[HISS] Si-centred dangling bond with O₂Si back-bonds near the interface of SiO2 grown on Si(111), 1.4 Å into the amorphous SiO2 from interface 1, Fermi level at the VBM of Si, against H2 molecules (remark: one site in one model; not checked against measurements): defect formation energy at charge +1, measured from the H-passivated configuration of the site = 0.84 eV, defect formation energy at charge 0, measured from the H-passivated configuration of the site = 1.64 eV, defect formation energy at charge -1, measured from the H-passivated configuration of the site = 3.67 eV
[HISS] a C dangling bond (backed by three Si, a C adatom over a second-layer C) near the interface of SiO2 on the polar faces of 4H-SiC, 0.4 Å into the amorphous SiO2 from interface 1, the Si face, (0001), of 4H-SiC against SiO2, Fermi level at the VBM of 4H-SiC, against H2 molecules (remark: one site in one model; not checked against measurements): defect formation energy at charge +1, measured from the H-passivated configuration of the site = -0.41 eV, defect formation energy at charge 0, measured from the H-passivated configuration of the site = 2.43 eV, defect formation energy at charge -1, measured from the H-passivated configuration of the site = 6.22 eV
[DFT-r2SCAN] Ge DB backed by three Ge atoms near the Ge(001)/HfO2 interface, 0.4 Å into the Ge from interface 1, the upper (001) face of Ge against HfO2, Fermi level at the VBM of Ge, against H2 molecules (remark: one site in one model; a nearby site is lower; a lower state of another sort isn't counted; not checked against measurements): defect formation energy at charge +1, measured from the H-passivated configuration of the site = 1.02 eV